We ran HSE06 on B on Si's site with added H near the interface of pseudomorphic Si0.75Ge0.25 on Si(001) (0.7 Å into the Si0.75Ge0.25 from interface 1) (remark: one site in one model; a metastable level; the passivant doesn't stay bonded at the defect; this method missed its lab check) and found that its E(-1/-2) − EV, with EV of Si0.75Ge0.25 is 0.46 eV.

We ran DD-r²SCAN on a nearest-neighbor v_N–Hf_Si pair in β-N4Si3 (minimum-energy configuration at every charge state) (remark: not checked against measurements) and found that its algebraically smallest eigenvalue of Pij, the elastic dipole tensor, in the +1 charge state with EF at the valence-band edge (positive if the crystal expands) is 1.7 eV, its intermediate principal value of the elastic dipole tensor (positive = expansive) for charge state +1, Fermi level at the VBM is 9.8 eV and its largest principal elastic dipole component, q = +1, Fermi level referenced to and set at the VBM (positive sign for lattice dilation) is 14.5 eV.

When Mo on Si's site in 3C-SiC in F-43m (3C polytype, charge +1, spin 1/2, about D2d symmetry, nucleus: Mo with 4 C at 1.98 Å, part of the defect and with the most spin) is calculated with PBEsol on HSE06 geometries, the spin density integrated over the atom's Voronoi cell is 0.700 electrons.

When the reaction O-Ti(C5H5)(NMe2)2* + NH3 → O-Ti(C5H5)(NH2)(NMe2)* + HNMe2 (co-reactant's ligand exchange; following O-H* + TiCp(NMe2)3 → O-Ti(C5H5)(NMe2)2* + HNMe2; the grafted Ti is bonded to one O of the surface) on OH-terminated α-cristobalite SiO2(101) with 4.9 OH nm⁻² as single silanols (1.63 nm² supercell) is calculated with r²SCAN+rVV10 (remark: this method missed its lab check on barriers; a higher saddle may lie on the way), the barrier height ΔE‡ referenced to the adsorbed reactant state is 0.89 eV, the transition-state energy relative to the separated reactants is 0.13 eV, the backward barrier from an intermediate is 0.34 eV and the overall barrier Eb (biggest climb from any state to a downstream state, up to and including desorption) is 0.99 eV.